Simulation summary

RuCp2 adsorbed on bare Si0.5Ge0.5(100), with buckled dimers (p(2×2)), associative (non-dissociative) adsorption at 0.82 nm⁻² by r2SCAN+rVV10 (remark: partly dissociated, with a bond stretched by over 18%; one random arrangement of the alloy) -> largest Δd(C-H) on adsorption 0.021 Å